Simulation summary

tetragonal O6 Ta2 Zn1 (P42/mnm), scandium incorporated on the tantalum sublattice (Sc_Ta), 1 in 8; PBEsol (remark: doubtful); total spin magnetic moment of the cell: 0.151 Bohr magnetons; largest local magnetic moment (spin contribution): 0.022 Bohr magnetons